Relaxed structures from a DFT study of interstitial H near the interface of amorphous Al2O3 on amorphous SiO2

They can include metastable forms and reference structures, such as a clean host or a free molecule. Learned potentials proposed many of the starting structures, and made any amorphous part.

A periodic cell (Al52HO148Si35, charge +1), relaxed in r2SCAN:
236
Lattice="11 0 0 0 11 0 0 0 24.3453" pbc="T T T"
Al 2.393 8.393 0.024
Al 5.364 0.991 0.12
Al 2.513 2.904 0.123
O 2.885 6.333 0.171
Si 7.139 7.405 0.236
O 4.198 8.691 0.34
O 1.062 1.946 0.373
Si 8.916 5.142 0.404
O 4.084 2.152 0.504
Al 6.018 4.801 0.574
O 2.384 10.28 0.597
Al 0.885 0.206 0.757
Al 10.531 2.799 0.844
O 7.669 4.338 1.141
O 9.462 1.524 1.19
O 6.081 6.531 1.169
Al 9.867 7.752 1.204
O 8.105 8.296 1.239
O 9.564 6.03 1.64
Al 3.843 9.998 1.593
O 5.146 0.179 1.731
O 1.868 7.976 1.678
O 2.651 3.711 1.753
Al 2.396 6.295 1.907
O 5.452 4.1 2.074
Al 4.182 2.943 2.169
O 10.927 3.543 2.401
O 0.623 10.849 2.509
Al 8.514 1.254 2.567
O 10.521 8.514 2.586
Al 7.424 9.082 2.812
O 7.499 10.825 2.782
Al 5.447 6.762 2.899
Al 1.264 9.174 2.854
Al 7.143 4.096 2.99
Al 10.331 5.146 2.99
O 1.21 5.536 2.969
O 5.818 8.449 2.959
O 7.093 2.26 3.106
Al 1.531 3.672 3.179
O 3.701 6.423 3.158
O 3.077 9.848 3.17
Al 5.932 0.849 3.251
O 4.42 1.98 3.625
O 8.769 4.372 3.696
Al 0.32 0.861 3.92
O 1.658 1.983 3.886
O 6.377 5.604 3.931
O 9.595 1.333 3.98
O 8.396 8.394 4.092
O 10.163 6.263 4.332
Al 10.198 7.992 4.315
O 2.771 4.053 4.428
O 0.97 8.558 4.507
Al 3.02 5.748 4.736
Al 3.865 10.273 4.671
O 5.551 10.822 4.684
Al 3.157 2.328 4.977
Al 9.117 5.18 5.338
Al 9.404 2.342 5.422
O 10.884 3.254 5.446
O 0.24 10.887 5.471
O 2.999 0.523 5.598
O 3.553 8.803 5.628
Al 6.205 5.932 5.749
O 4.388 5.704 5.806
Al 7.871 8.208 5.785
O 8.001 6.386 6.027
Al 1.864 8.326 5.957
O 8.373 3.629 6.072
O 1.977 6.582 6.092
O 7.969 10.021 6.145
Al 6.495 0.019 6.226
O 6.094 7.721 6.162
O 9.837 8.341 6.205
Al 9.699 10.389 6.458
Al 1.6 0.148 6.579
O 6.547 1.65 6.642
O 3.512 2.95 6.689
O 10.294 5.458 6.721
O 9.485 1.198 6.762
Al 4.721 8.517 6.897
Al 10.968 3.907 7.034
O 6.081 4.594 7.03
Al 7.093 3.164 7.153
Al 4.312 4.547 7.245
O 5.609 9.981 7.284
O 1.665 9.508 7.351
Al 9.797 6.899 7.588
O 1.26 1.428 7.725
O 1.532 4.223 7.697
Al 1.819 5.942 7.788
Al 10.498 1.306 8.318
Al 2.505 2.799 8.255
O 3.514 5.877 8.321
O 10.084 10.463 8.252
O 10.119 3.09 8.399
O 0.447 6.956 8.438
O 3.976 8.754 8.536
O 8.744 8.092 8.56
O 8.693 5.665 8.73
O 7.333 3.281 8.966
O 4.21 3.617 8.983
Al 2.402 9.383 9.008
Al 5.661 9.598 9.019
Al 8.865 9.69 9.214
Al 8.956 4.029 9.346
Al 7.683 6.941 9.369
O 7.284 10.361 9.419
O 6.191 7.901 9.621
O 5.008 0.127 9.717
Al 5.797 3.647 9.822
O 1.894 2.714 9.953
O 2.39 10.845 9.992
Al 3.678 5.321 10.111
O 10.808 1.013 10.197
O 1.73 5.44 10.183
Al 0.667 6.863 10.208
O 1.864 8.208 10.296
O 5.589 5.285 10.381
Al 6.59 0.683 10.517
Al 1.587 1.235 10.845
O 8.243 1.269 10.881
O 9.74 4.139 10.911
O 9.472 9.923 10.942
O 5.878 2.421 11.117
O 7.748 6.677 11.106
O 3.971 6.851 11.12
O 10.279 7.277 11.127
Al 3.989 10.815 11.122
Si 9.621 0.584 11.237
Al 5.819 6.948 11.21
Al 1.491 3.954 11.28
Si 2.899 7.968 11.611
O 3.29 4.139 11.692
H 9.152 9.406 11.735
O 3.675 9.299 11.877
O 5.775 10.928 11.947
O 3.061 0.969 12.089
Si 9.024 7.014 12.085
O 0.905 2.346 12.217
O 7.566 3.986 12.263
Si 9.147 4.285 12.414
Si 6.392 2.984 12.616
O 0.852 4.942 12.603
O 1.943 7.366 12.743
O 10.095 0.671 12.76
O 6.031 7.761 12.765
O 8.582 8.337 12.949
O 9.229 5.765 13.059
O 5.275 3.893 13.345
Si 3.666 4.033 13.291
Si 10.774 2.037 13.378
Si 6.068 0.258 13.507
O 6.829 1.702 13.508
O 9.714 3.221 13.454
Si 1.591 5.983 13.561
Si 3.217 1.103 13.729
Si 7.096 8.433 13.755
O 3.091 2.689 14.017
O 3.022 5.317 14.042
O 6.919 10.033 14.078
O 4.634 0.489 14.205
O 2.102 0.212 14.464
O 0.621 6.438 14.741
O 0.144 1.749 14.902
O 7.156 7.734 15.203
Si 1.056 0.632 15.639
Si 10.968 6.529 16.201
O 0.227 10.374 16.157
O 9.802 5.425 16.429
O 10.319 7.997 16.44
O 1.842 1.309 16.844
Si 6.911 7.845 16.811
O 1.159 6.292 17.248
O 5.418 7.326 17.164
Si 10.689 9.331 17.277
O 7.137 9.421 17.252
O 7.803 6.713 17.539
O 8.181 1.18 17.602
O 1.757 3.758 17.654
Si 8.85 5.506 17.751
O 3.251 8.375 17.904
O 8.204 4.005 17.955
Si 1.894 2.24 18.148
O 9.464 9.969 18.089
Si 7.983 10.584 18.074
Si 1.895 5.26 18.23
O 3.448 5.728 18.224
Si 4.256 7.146 18.25
O 0.743 8.959 18.421
Si 8.023 2.51 18.595
O 3.324 2.005 18.87
O 9.769 6.061 18.971
Si 2.231 8.998 18.988
O 0.764 1.76 19.231
O 6.533 2.268 19.221
O 2.6 10.522 19.282
O 7.278 10.744 19.534
O 1.149 5.25 19.678
O 4.766 7.272 19.803
Si 3.338 0.785 19.941
O 9.064 2.419 19.858
Si 6.34 0.932 20.144
O 4.838 0.379 20.228
Si 10.702 5.737 20.259
O 2.373 8.086 20.319
Si 0.814 1.397 20.832
Si 3.711 7.503 21.027
O 9.771 4.694 21.058
O 2.403 1.24 21.21
Si 9.587 3.131 21.234
O 0.01 0.08 21.287
O 0.009 6.846 21.358
O 0.063 2.579 21.632
O 6.642 1.317 21.654
O 3.416 6.178 21.89
O 4.33 8.614 22.024
O 9.913 8.969 22.134
O 8.538 2.872 22.435
Si 10.126 10.508 22.539
Si 0.023 7.87 22.592
O 8.714 0.262 22.721
Si 7.724 1.525 22.817
O 1.531 8.365 22.899
O 2.504 4.059 23.227
Si 3.447 5.353 23.278
Si 5.065 9.139 23.33
O 5.127 10.712 23.361
O 6.482 8.361 23.502
O 4.973 4.893 23.597
O 8.015 6.216 23.872
O 10.513 7.335 24.035
O 10.841 10.497 23.973
O 6.89 1.729 24.185
O 10.027 4.162 24.216

A periodic cell (Al52HO148Si35, net moment 1 μB), relaxed in r2SCAN:
236
Lattice="11 0 0 0 11 0 0 0 24.3453" pbc="T T T"
Al 2.379 8.407 0.039
Al 5.344 0.995 0.129
Al 2.491 2.905 0.138
O 2.867 6.336 0.194
Si 7.118 7.412 0.24
O 1.038 1.945 0.364
Si 8.889 5.147 0.406
O 4.186 8.695 0.35
O 4.066 2.157 0.505
Al 5.987 4.811 0.578
O 2.381 10.288 0.595
Al 0.876 0.206 0.754
Al 10.508 2.801 0.841
O 7.639 4.343 1.132
O 9.431 1.528 1.172
O 6.058 6.538 1.171
Al 9.841 7.757 1.225
O 8.081 8.306 1.24
O 9.535 6.033 1.642
Al 3.834 9.996 1.613
O 5.13 0.186 1.734
O 1.855 7.992 1.689
O 2.626 3.699 1.765
Al 2.373 6.309 1.929
O 5.425 4.105 2.072
Al 4.159 2.945 2.179
O 10.907 3.535 2.397
O 0.612 10.853 2.501
Al 8.498 1.262 2.563
O 10.506 8.523 2.598
Al 7.399 9.089 2.824
O 7.485 10.832 2.779
O 1.176 5.531 2.946
Al 5.422 6.772 2.909
O 5.784 8.464 2.938
Al 1.248 9.18 2.875
Al 7.121 4.105 2.994
Al 10.307 5.14 2.988
O 7.074 2.267 3.094
Al 1.505 3.678 3.195
O 3.676 6.43 3.177
O 3.058 9.86 3.181
Al 5.916 0.858 3.258
O 4.407 1.987 3.631
O 8.748 4.377 3.683
Al 0.311 0.865 3.916
O 1.647 1.988 3.89
O 6.357 5.61 3.921
O 9.592 1.352 3.962
O 8.37 8.376 4.082
O 10.155 6.26 4.324
Al 10.183 7.988 4.329
O 2.751 4.063 4.433
O 0.968 8.538 4.513
Al 3.854 10.27 4.689
O 5.537 10.824 4.675
Al 3.016 5.75 4.775
Al 3.146 2.33 4.99
Al 9.12 5.182 5.344
Al 9.4 2.367 5.405
O 10.865 3.316 5.405
O 0.236 10.887 5.449
O 2.983 0.522 5.599
O 3.547 8.787 5.619
O 4.395 5.701 5.814
Al 6.209 5.932 5.754
Al 7.874 8.209 5.795
O 7.991 6.382 6.006
Al 1.858 8.316 5.971
O 8.362 3.64 6.054
O 1.979 6.575 6.124
O 7.963 10.034 6.103
Al 6.492 0.025 6.22
O 6.092 7.723 6.152
O 9.827 8.341 6.178
Al 9.684 10.419 6.438
Al 1.581 0.144 6.584
O 6.542 1.664 6.604
O 9.483 1.228 6.734
O 3.518 2.95 6.687
O 10.287 5.473 6.726
Al 4.716 8.508 6.896
Al 10.979 3.923 7.021
O 6.089 4.59 7.02
Al 7.101 3.163 7.153
Al 4.325 4.542 7.263
O 1.672 9.505 7.347
O 5.584 9.987 7.251
Al 9.805 6.908 7.611
O 1.254 1.45 7.697
O 1.546 4.226 7.685
Al 1.834 5.939 7.85
O 10.113 10.474 8.182
Al 10.494 1.311 8.329
Al 2.508 2.793 8.258
O 3.543 5.88 8.329
O 10.119 3.108 8.367
O 0.453 6.968 8.451
O 8.747 8.118 8.513
O 3.983 8.745 8.526
O 8.704 5.693 8.751
O 7.35 3.295 8.955
O 4.237 3.617 8.976
Al 2.416 9.383 9.007
Al 5.694 9.612 8.993
Al 8.92 9.711 9.224
Al 8.974 4.043 9.342
O 7.307 10.395 9.311
Al 7.727 6.996 9.403
O 6.206 7.921 9.617
O 5.04 0.127 9.703
Al 5.82 3.654 9.829
O 1.909 2.705 9.947
O 2.427 10.866 9.947
Al 3.707 5.336 10.124
O 10.801 1.048 10.172
O 1.745 5.45 10.151
Al 0.669 6.877 10.23
O 1.883 8.212 10.3
O 5.609 5.296 10.389
Al 6.648 0.658 10.497
Al 1.551 1.211 10.835
O 9.489 9.887 10.841
O 8.265 1.256 10.891
O 9.781 4.157 10.889
O 5.894 2.417 11.104
O 7.769 6.753 11.136
O 3.991 6.87 11.122
Al 4.017 10.839 11.101
Si 9.614 0.44 11.196
Al 5.848 6.976 11.221
O 10.31 7.269 11.17
Al 1.501 3.947 11.264
Si 2.92 7.987 11.615
O 3.308 4.155 11.674
O 3.675 9.332 11.87
O 5.804 10.923 11.932
H 1.004 10.408 11.991
O 3.097 1.003 12.061
Si 9.046 7.09 12.138
O 0.919 2.359 12.206
O 7.586 3.992 12.221
Si 9.168 4.305 12.385
Si 6.426 2.976 12.592
O 0.892 4.961 12.584
O 10.099 0.658 12.726
O 1.979 7.388 12.765
O 6.008 7.779 12.783
O 9.253 5.769 13.041
O 8.579 8.268 13.136
Si 10.754 2.022 13.324
O 5.303 3.886 13.324
Si 3.696 4.039 13.27
O 9.722 3.23 13.425
Si 6.089 0.257 13.492
O 6.852 1.704 13.501
Si 1.626 5.989 13.554
Si 3.238 1.121 13.696
Si 7.081 8.426 13.791
O 3.106 2.705 14.004
O 3.061 5.324 14.031
O 6.891 10.029 14.118
O 4.65 0.512 14.183
O 2.123 0.224 14.436
O 0.665 6.411 14.76
O 0.135 1.743 14.859
O 7.041 7.73 15.251
Si 1.055 0.639 15.586
O 0.242 10.375 16.127
Si 10.972 6.527 16.195
O 9.792 5.438 16.439
O 10.329 7.999 16.423
O 1.83 1.313 16.809
Si 6.861 7.845 16.845
O 5.392 7.286 17.236
Si 10.679 9.347 17.241
O 1.131 6.293 17.285
O 7.078 9.422 17.299
O 8.145 1.194 17.596
O 7.795 6.736 17.565
O 1.703 3.748 17.661
Si 8.838 5.526 17.756
O 3.198 8.324 17.911
O 8.189 4.021 17.958
O 9.437 9.986 18.03
Si 1.865 2.223 18.121
Si 7.954 10.594 18.065
Si 1.854 5.241 18.252
O 3.413 5.688 18.271
Si 4.211 7.112 18.288
O 0.707 8.994 18.421
Si 8.004 2.524 18.587
O 3.296 2.006 18.852
O 9.751 6.066 18.99
Si 2.196 8.993 18.98
O 0.741 1.716 19.201
O 6.517 2.29 19.227
O 2.623 10.507 19.246
O 7.283 10.769 19.544
O 1.112 5.223 19.704
O 9.049 2.423 19.849
O 4.708 7.267 19.842
Si 3.326 0.781 19.916
Si 6.332 0.951 20.146
O 4.829 0.4 20.222
Si 10.671 5.728 20.28
O 2.32 8.108 20.334
Si 0.793 1.388 20.806
O 9.721 4.694 21.074
Si 3.65 7.518 21.053
O 2.379 1.213 21.185
Si 9.577 3.123 21.227
O 10.96 0.098 21.282
O 10.994 6.822 21.391
O 0.073 2.601 21.588
O 6.629 1.335 21.657
O 3.357 6.192 21.914
O 4.286 8.628 22.041
O 9.911 8.962 22.126
O 8.563 2.826 22.447
Si 10.101 10.502 22.539
Si 0.011 7.865 22.609
O 8.668 0.215 22.735
Si 7.711 1.504 22.827
O 1.52 8.36 22.912
O 2.478 4.062 23.243
Si 3.416 5.361 23.297
Si 5.044 9.145 23.338
O 5.118 10.717 23.363
O 6.458 8.359 23.497
O 4.948 4.906 23.594
O 7.998 6.228 23.872
O 10.834 10.504 23.962
O 10.495 7.355 24.055
O 6.872 1.727 24.187
O 10.003 4.17 24.217

A periodic cell (Al52HO148Si35, charge +1), relaxed in r2SCAN:
236
Lattice="11 0 0 0 11 0 0 0 24.3453" pbc="T T T"
Al 5.356 0.976 0.136
Al 2.391 8.352 0.052
Al 2.505 2.889 0.162
O 2.867 6.309 0.204
Si 7.133 7.394 0.251
O 1.06 1.921 0.386
Si 8.915 5.129 0.421
O 4.199 8.66 0.362
O 4.078 2.139 0.529
Al 6.006 4.793 0.578
O 2.39 10.245 0.609
Al 0.896 0.178 0.755
Al 10.53 2.784 0.846
O 9.445 1.519 1.174
O 7.662 4.33 1.151
O 6.067 6.521 1.174
Al 9.859 7.733 1.241
O 8.096 8.276 1.266
Al 3.846 9.968 1.615
O 5.143 0.158 1.743
O 9.572 6.004 1.662
O 1.851 7.941 1.701
O 2.636 3.691 1.796
Al 2.383 6.26 1.944
O 5.446 4.087 2.076
Al 4.177 2.934 2.192
O 10.936 3.53 2.397
O 0.637 10.817 2.505
Al 8.511 1.243 2.559
O 10.516 8.504 2.618
Al 7.416 9.069 2.838
O 7.501 10.813 2.788
Al 5.43 6.746 2.905
Al 1.267 9.14 2.881
Al 7.14 4.088 2.996
Al 10.329 5.114 3.023
O 1.216 5.511 3.042
O 5.808 8.433 2.977
O 7.093 2.246 3.113
Al 1.513 3.644 3.24
O 3.688 6.401 3.18
O 3.081 9.808 3.192
Al 5.932 0.831 3.26
O 4.426 1.962 3.637
O 8.77 4.325 3.722
Al 0.33 0.819 3.911
O 1.653 1.952 3.933
O 6.387 5.598 3.913
O 9.624 1.342 3.952
O 8.397 8.415 4.125
O 10.145 6.262 4.333
Al 10.196 7.987 4.351
O 2.769 4.017 4.473
O 0.985 8.514 4.534
Al 3.876 10.216 4.697
O 5.553 10.795 4.686
Al 2.981 5.726 4.768
Al 3.184 2.288 4.993
Al 9.425 2.442 5.327
O 10.873 3.432 5.334
Al 9.132 5.205 5.368
O 0.254 10.853 5.456
O 3.014 0.48 5.612
Al 6.215 5.94 5.734
O 3.551 8.766 5.678
O 4.403 5.681 5.761
Al 7.881 8.208 5.824
O 7.982 6.389 5.991
Al 1.86 8.284 6
O 8.403 3.663 6.099
Al 6.482 0.01 6.229
O 1.968 6.557 6.199
O 6.095 7.715 6.227
O 9.842 8.334 6.233
O 7.971 10.037 6.165
Al 9.689 10.469 6.415
Al 1.608 0.097 6.583
O 6.561 1.647 6.612
O 9.543 1.292 6.672
O 3.603 2.908 6.697
O 10.294 5.526 6.768
Al 0.033 3.989 6.963
O 6.11 4.593 7.005
Al 4.708 8.485 6.968
Al 7.107 3.157 7.124
Al 4.351 4.564 7.212
O 5.582 9.985 7.289
O 1.65 9.47 7.397
O 1.624 4.226 7.599
O 1.288 1.44 7.664
Al 9.851 6.957 7.671
Al 1.877 5.931 7.968
Al 2.534 2.777 8.174
O 10.088 10.553 8.176
Al 10.527 1.369 8.26
O 10.198 3.166 8.343
O 3.662 5.979 8.252
O 0.421 6.91 8.646
O 8.767 8.156 8.585
O 3.971 8.796 8.607
O 8.66 5.739 8.74
O 7.395 3.279 8.936
O 4.296 3.716 8.986
Al 5.662 9.682 9.032
Al 2.374 9.35 9.069
Al 8.993 4.089 9.249
Al 8.891 9.783 9.18
Al 7.681 7.03 9.384
O 7.298 10.443 9.383
O 5.043 0.244 9.704
O 6.194 7.984 9.659
Al 5.89 3.705 9.805
O 1.987 2.709 9.877
O 1.918 5.394 9.899
Al 3.838 5.377 10.005
O 2.38 10.848 9.995
O 10.843 1.107 10.144
O 5.715 5.366 10.358
Al 0.755 6.71 10.448
O 1.881 8.158 10.43
Al 6.658 0.733 10.531
Al 1.579 1.275 10.797
O 9.721 4.24 10.837
O 9.611 9.899 10.799
O 8.313 1.223 10.983
O 5.948 2.501 11.12
Al 1.617 4.013 11.114
O 7.814 6.838 11.139
H 10.222 8.621 11.107
Al 4.011 10.907 11.078
Si 9.709 0.481 11.189
O 4.005 6.832 11.168
Al 5.853 7.033 11.239
O 10.337 7.598 11.306
O 3.324 4.159 11.661
Si 3.017 8.028 11.665
O 3.848 9.341 11.749
O 5.794 0.023 11.948
O 3.012 0.979 12.082
O 0.961 2.588 12.149
O 0.96 5.553 12.069
Si 8.987 7.156 12.218
O 7.551 4.091 12.32
Si 9.135 4.338 12.339
Si 6.392 3.051 12.64
O 10.338 0.691 12.662
O 6.023 7.804 12.809
O 9.347 5.806 12.978
O 2.194 7.627 12.991
O 8.563 8.327 13.209
Si 10.845 2.116 13.285
Si 3.64 4.022 13.261
O 9.759 3.278 13.352
O 5.25 3.951 13.352
Si 6.067 0.317 13.515
Si 1.61 6.182 13.467
O 6.806 1.778 13.551
Si 3.2 1.096 13.722
Si 7.043 8.483 13.849
O 3.092 2.684 14.005
O 2.85 5.25 13.964
O 6.878 10.089 14.13
O 4.617 0.502 14.194
O 2.085 0.205 14.452
O 0.521 6.39 14.609
O 0.203 1.845 14.821
O 7.014 7.769 15.282
Si 1.021 0.673 15.593
Si 10.938 6.532 16.119
O 0.135 10.449 16.103
O 9.747 5.467 16.393
O 10.354 8.025 16.355
O 1.809 1.305 16.821
Si 6.842 7.867 16.887
O 1.151 6.257 17.131
O 5.38 7.292 17.246
Si 10.662 9.363 17.217
O 7.05 9.444 17.322
O 8.157 1.194 17.604
O 1.682 3.741 17.636
O 7.788 6.752 17.57
Si 8.83 5.537 17.747
O 3.194 8.332 17.917
O 8.201 4.026 17.953
O 9.416 9.947 18.037
Si 1.854 2.228 18.132
Si 7.951 10.601 18.089
Si 1.844 5.25 18.179
O 3.401 5.689 18.206
Si 4.192 7.109 18.292
O 0.721 9.01 18.366
Si 8.01 2.529 18.595
O 3.291 2.016 18.847
O 9.763 6.091 18.954
Si 2.193 9.01 18.982
O 0.735 1.733 19.215
O 6.522 2.297 19.23
O 2.611 10.525 19.248
O 1.117 5.289 19.634
O 7.291 10.782 19.567
O 4.676 7.233 19.847
Si 3.326 0.795 19.918
O 9.053 2.421 19.852
O 4.83 0.408 20.212
Si 6.331 0.963 20.158
Si 10.678 5.752 20.252
O 2.31 8.128 20.339
Si 0.796 1.394 20.821
O 9.742 4.696 21.029
Si 3.627 7.508 21.065
O 2.386 1.233 21.188
Si 9.577 3.133 21.228
O 10.985 0.087 21.285
O 10.993 6.828 21.38
O 0.062 2.594 21.609
O 6.617 1.342 21.672
O 3.333 6.178 21.923
O 4.297 8.6 22.052
O 9.914 8.963 22.134
O 8.543 2.859 22.437
Si 10.111 10.504 22.54
Si 0.01 7.859 22.614
O 8.691 0.246 22.72
Si 7.715 1.521 22.828
O 1.524 8.334 22.927
O 2.49 4.037 23.258
Si 3.421 5.339 23.301
Si 5.053 9.12 23.349
O 5.119 10.694 23.378
O 6.476 8.348 23.512
O 4.957 4.896 23.599
O 8.014 6.207 23.891
O 10.838 10.499 23.966
O 10.488 7.341 24.058
O 6.88 1.721 24.196
O 10.021 4.15 24.22

A periodic cell (Al52HO148Si35, charge +1), relaxed in r2SCAN:
236
Lattice="11 0 0 0 11 0 0 0 24.3453" pbc="T T T"
Al 2.39 8.394 0.034
Al 5.356 1.003 0.128
Al 2.506 2.914 0.138
O 2.878 6.342 0.192
Si 7.128 7.418 0.238
O 1.056 1.954 0.37
Si 8.908 5.157 0.408
O 4.194 8.7 0.354
O 4.081 2.167 0.512
Al 6.009 4.818 0.578
O 2.377 10.287 0.591
Al 0.878 0.214 0.742
Al 10.527 2.813 0.838
O 7.661 4.349 1.143
O 9.455 1.538 1.173
O 6.073 6.546 1.177
Al 9.854 7.763 1.214
O 8.093 8.31 1.242
Al 3.833 10.013 1.596
O 5.137 0.192 1.738
O 9.549 6.041 1.651
O 1.862 7.988 1.689
O 2.644 3.719 1.768
Al 2.388 6.308 1.926
O 5.446 4.118 2.08
Al 4.178 2.958 2.176
O 10.926 3.549 2.399
O 0.621 10.862 2.496
Al 8.509 1.266 2.551
O 10.513 8.533 2.59
Al 7.413 9.096 2.814
O 7.495 10.838 2.776
Al 5.439 6.774 2.909
Al 1.258 9.189 2.857
Al 7.138 4.109 2.991
Al 10.326 5.151 2.992
O 1.2 5.544 2.978
O 5.809 8.461 2.969
O 7.092 2.272 3.104
Al 1.524 3.687 3.196
O 3.694 6.435 3.177
O 3.068 9.868 3.172
Al 5.931 0.863 3.251
O 4.424 1.998 3.632
O 8.766 4.371 3.701
Al 0.324 0.878 3.901
O 1.662 1.997 3.897
O 6.377 5.617 3.938
O 9.601 1.351 3.959
O 8.389 8.414 4.093
O 10.151 6.277 4.326
Al 10.194 8.005 4.315
O 2.768 4.07 4.444
O 0.97 8.559 4.505
Al 3.867 10.283 4.67
O 5.553 10.834 4.681
Al 3.019 5.763 4.762
Al 3.166 2.342 4.984
Al 9.121 5.199 5.34
Al 9.402 2.393 5.376
O 10.875 3.323 5.399
O 0.255 10.901 5.446
O 3.011 0.536 5.601
O 3.548 8.809 5.619
O 4.392 5.73 5.825
Al 6.213 5.949 5.757
Al 7.875 8.228 5.79
O 8.007 6.405 6.034
Al 1.859 8.336 5.958
O 8.371 3.655 6.072
O 1.974 6.597 6.125
Al 6.486 0.036 6.227
O 6.1 7.738 6.162
O 9.838 8.361 6.19
O 7.967 10.045 6.152
Al 9.703 10.438 6.402
Al 1.606 0.157 6.569
O 6.543 1.667 6.642
O 9.5 1.244 6.712
O 3.528 2.966 6.694
O 10.297 5.482 6.725
Al 4.715 8.521 6.887
Al 10.984 3.931 7.007
O 6.089 4.611 7.036
Al 7.098 3.178 7.152
Al 4.321 4.568 7.261
O 1.669 9.521 7.349
O 5.585 9.996 7.27
Al 9.789 6.918 7.583
O 1.269 1.452 7.7
O 1.542 4.24 7.688
Al 1.812 5.96 7.832
Al 2.514 2.814 8.243
O 10.095 10.498 8.181
Al 10.508 1.331 8.287
O 3.515 5.889 8.342
O 10.134 3.112 8.369
O 0.421 6.973 8.475
O 8.728 8.115 8.526
O 3.975 8.749 8.529
O 8.701 5.702 8.748
O 7.361 3.297 8.961
O 4.238 3.638 8.989
Al 2.408 9.389 9.005
Al 5.652 9.609 9.006
Al 8.841 9.739 9.1
Al 8.979 4.055 9.319
Al 7.694 6.98 9.393
O 7.274 10.402 9.353
O 6.196 7.929 9.639
O 5.007 0.119 9.729
Al 5.827 3.666 9.824
O 1.913 2.73 9.936
O 2.396 10.847 9.989
Al 3.698 5.331 10.121
O 10.828 1.02 10.165
O 1.715 5.46 10.183
Al 0.652 6.883 10.247
O 1.86 8.223 10.307
O 5.615 5.306 10.394
Al 6.603 0.668 10.522
Al 1.602 1.248 10.823
O 9.51 9.864 10.798
O 8.278 1.171 10.904
O 9.781 4.162 10.873
O 5.917 2.416 11.099
O 7.781 6.738 11.131
O 3.976 6.865 11.124
H 10.037 9.086 11.139
Al 3.999 10.814 11.137
Si 9.671 0.495 11.208
Al 5.828 6.975 11.23
O 10.301 7.445 11.218
Al 1.497 3.961 11.27
Si 2.9 7.975 11.623
O 3.301 4.157 11.676
O 3.66 9.311 11.903
O 5.782 10.924 11.954
O 3.076 0.989 12.078
O 0.922 2.353 12.191
O 7.585 3.995 12.224
Si 9.018 7.065 12.163
Si 9.172 4.274 12.372
Si 6.421 2.982 12.601
O 0.869 4.941 12.605
O 10.198 0.586 12.715
O 1.933 7.366 12.743
O 6.013 7.771 12.789
O 9.291 5.744 13.023
O 8.568 8.27 13.128
Si 10.79 1.997 13.335
O 5.294 3.888 13.319
Si 3.685 4.044 13.276
O 9.7 3.156 13.377
Si 6.078 0.262 13.514
O 6.854 1.704 13.496
Si 1.603 5.98 13.571
Si 3.225 1.123 13.719
Si 7.067 8.425 13.813
O 3.092 2.71 14.002
O 3.05 5.331 14.029
O 6.891 10.032 14.119
O 4.644 0.526 14.202
O 2.11 0.223 14.445
O 0.642 6.415 14.764
O 0.139 1.74 14.87
O 7.052 7.729 15.262
Si 1.057 0.633 15.617
O 0.23 10.377 16.143
Si 10.965 6.528 16.215
O 9.784 5.439 16.44
O 10.325 8.002 16.433
O 1.841 1.317 16.819
Si 6.864 7.845 16.865
O 5.391 7.29 17.228
O 1.137 6.288 17.284
Si 10.675 9.344 17.265
O 7.083 9.423 17.305
O 8.147 1.19 17.608
O 7.795 6.732 17.575
O 1.714 3.748 17.659
Si 8.835 5.518 17.767
O 3.2 8.327 17.91
O 8.188 4.016 17.962
Si 1.874 2.228 18.137
O 9.436 9.982 18.054
Si 7.954 10.594 18.086
Si 1.863 5.24 18.256
O 3.419 5.692 18.27
Si 4.214 7.116 18.29
O 0.712 8.989 18.431
Si 8.003 2.521 18.601
O 3.302 2.008 18.867
O 9.759 6.06 18.989
Si 2.204 8.996 18.987
O 0.744 1.721 19.207
O 6.515 2.287 19.236
O 2.625 10.512 19.245
O 7.28 10.769 19.561
O 1.119 5.22 19.705
O 4.72 7.274 19.838
Si 3.328 0.78 19.929
O 9.048 2.424 19.861
O 4.829 0.396 20.24
Si 6.329 0.953 20.163
Si 10.679 5.726 20.283
O 2.332 8.11 20.338
Si 0.792 1.386 20.813
O 9.729 4.696 21.08
Si 3.664 7.522 21.053
O 2.376 1.208 21.195
Si 9.582 3.126 21.238
O 10.957 0.093 21.279
O 0.003 6.828 21.382
O 0.075 2.598 21.599
O 6.626 1.348 21.672
O 3.375 6.194 21.913
O 4.296 8.632 22.045
O 9.909 8.958 22.133
O 8.57 2.833 22.461
Si 10.097 10.5 22.537
Si 0.015 7.865 22.604
O 8.667 0.216 22.735
Si 7.717 1.51 22.834
O 1.522 8.362 22.914
O 2.491 4.069 23.243
Si 3.431 5.364 23.294
Si 5.052 9.151 23.34
O 5.118 10.723 23.37
O 6.468 8.369 23.501
O 4.961 4.909 23.603
O 8.004 6.229 23.877
O 10.502 7.34 24.049
O 10.829 10.507 23.962
O 6.888 1.729 24.203
O 10.023 4.183 24.22
